Ge2TeSe in Pm, neutral Te vacancy, Te-rich by r2SCAN+rVV10 -> formation energy 2.07 eV
hexagonal BaSi4O9 in No. 188, neutral missing Ba atom (VBa), at the Ba-rich extreme by r²SCAN -> formation energy 11.19 eV
rhombohedral Ca4RuO6 (calcium ruthenium oxide) in No. 167, neutral missing Ca atom (VCa), 6a position, fractional coordinates 0, 0, 0.25, calcium-rich environment by r²SCAN -> formation energy 4.47 eV
hexagonal Er-Tl compound Er5Tl3 in No. 193, neutral missing Tl atom (VTl), at the Tl-rich extreme by r²SCAN -> formation energy 2.25 eV
tetragonal Nb-W-Mo compound NbW5Mo4 in No. 123, neutral missing Nb atom (VNb), at the Nb-rich extreme by r²SCAN (remark: ends as W on Nb's site beside a vacancy of W) -> formation energy 3.57 eV
orthorhombic Sr-Au-Al compound SrAu3Al2 in No. 62, neutral missing Sr atom (VSr), at the Sr-rich extreme by r²SCAN -> formation energy 3.25 eV
μ-Nb6Co7 in R-3m, neutral Nb vacancy, site 6c at 0 0 0.45, Nb-rich by r²SCAN -> formation energy 1.98 eV
luberoite (Pt5Se4), neutral missing Se atom (VSe), 4e site (0.49, 0.54, 0.36), under Se-rich conditions by r²SCAN -> formation energy 2.49 eV
ThMoB4 in Cmmm, neutral B vacancy, site 4h at 0.13 0 0.5, B-rich by r²SCAN -> formation energy 2.60 eV
YSc2Ru in P4/mmm, neutral Sc vacancy, Sc-rich by r²SCAN (remark: ends as Ru on Sc's site beside a vacancy of Ru) -> formation energy 2.89 eV
cubic BiRhSe (bismuth rhodium selenide) in No. 198, neutral missing Rh atom (VRh), at the Rh-rich extreme by r²SCAN -> formation energy 2.45 eV
sulphotsumoite (Bi3Te2S), neutral missing Te atom (VTe), 2c site (0, 0, 0.35), under Te-rich conditions by r2SCAN+rVV10 -> formation energy 1.74 eV